Computed values

| compound | space group | system | theory | result |
|---|---|---|---|---|
| BeCd5S3Te3 | Cm | - | HSE06 | average nearest-neighbor distance at the 4-coordinate Be site 2.344 Å |
| SnAg | Pm-3m | - | revTPSS | formation energy per atom 0.02 eV/atom |
| Ti2Zr2CN3 | R3m | uniaxial [0001] strain of +2.4% | v2-sregTM | density of states N(E) averaged over approximately EF ± 0.2 eV 0.350 states/eV per atom |
| Fe8Ti3Mg | R3m | - | MACE-MPA-0 (machine-learned potential) | cell volume per atom 13.1 Å3/atom |
| HgAgKS2 | C2/m | -3% isotropic strain within the (010) plane | PBEsol | cell volume per atom 25.1 Å3/atom |
| Sn3Ag2Sr | P6/mmm | - | TPSS | density of states N(E) averaged over approximately EF ± 0.2 eV 0.352 states/eV per atom |
| MnCs2F2Cl4 | I4/mmm | - | r²SCAN | formation energy per atom -2.17 eV/atom |
| RuMn4Hf5 | P4/mmm | - | PBEsol | cell volume per atom 15.4 Å3/atom |